Computed values

La2PdAu (Amm2) by DFT-r2SCAN -> interband ε2 (3 eV) 9.8, interband ε2 (5 eV) 5.5